First-principles data

AuNb3 (Pm-3n, no. 223)
functional: DFT (PBE)
DOS near EF (about ±0.2 eV): 1.491 states/eV per atom

Ge2SbScTe5 (P3m1)
functional: rev-vdW-DF2
V/N: 29.1 Å³/atom

ZnGa6SiN8 (Pm), at 3 GPa
functional: DFT (PBEsol)
V/N: 10.9 Å³/atom

ordered Ca0.5Sr0.5ZrO3 (P4/mmm, no. 123)
functional: HSE06@PBE
calculated Eg: 5.25 eV

HfVTi2O8 (Cmm2), -1% biaxial strain in the (100) plane
functional: PET-OMat-S (machine-learned potential)
V/N: 10.9 Å³/atom

AlMo2 (Fm-3m, no. 225)
functional: revPBE
DOS near EF (about ±0.2 eV): 1.289 states/eV per atom
average Fermi velocity: 3.285 10⁵ m/s

IrNiGe2 (Pmn21)
functional: PET-OMat-S (machine-learned potential)
compression modulus: 145 GPa

rock-salt hafnium monocarbide (Fm-3m, no. 225)
functional: SCAN
DOS near EF (about ±0.2 eV): 0.123 states/eV per atom